Crystal	Symmetry	Functional	Shear modulus [GPa]	Young's modulus [GPa]
monoclinic Ga4WO6Se2	Pm	r2SCAN+rVV10	47	119
Sr3CuO4F	P4/mbm	r2SCAN+U	48	123
monoclinic magnesium hafnium sulfide MgHf3S6	C2/m	r2SCAN+rVV10	43	105
tetragonal hafnium nitride Hf4N5	I4/m	r2SCAN	150	369
CaTiCl6	R-3	r2SCAN+rVV10	16	39
hexagonal copper chromium sulfide CuCrS2	P6_3mc	r2SCAN+rVV10	43	114
SiTe2	R-3m	r2SCAN+D4	9	25
tetragonal titanium tantalum gallium hydride Ti2TaGaH	P4/mmm	r2SCAN	53	143
rhombohedral Rb3KLi2Fe2F12	R3m	r2SCAN	25	64
cubic lithium scandium oxide LiSc3O3	Pm-3m	r2SCAN	45	122
HfOS	Pnma	r2SCAN+rVV10	61	156
cubic lutetium gold bismuth antimonide Lu3Au3Bi2Sb2	I2_13	r2SCAN+rVV10	41	107
tetragonal Cd2PI	I-42d	r2SCAN+rVV10	11	31
orthorhombic niobium telluride NbTe3	Cmcm	r2SCAN+rVV10	27	67
(NOF2)(BF4)	P1	r2SCAN+rVV10	12	31
rhombohedral intermetallic Y3Re7In2	R-3m	r2SCAN	70	187